Simulation summary

rhombohedral LAO (R-3c), Cu interstitial (Cu_i)
functional: DFT-r2SCAN
Bader charge on Cu for defect charge state q = +3: 1.14 e
Bader charge on Cu for defect charge state q = +2: 1.01 e
Bader charge on Cu for defect charge state q = +1: 0.68 e
Bader charge on Cu for defect charge state q = 0: 0.63 e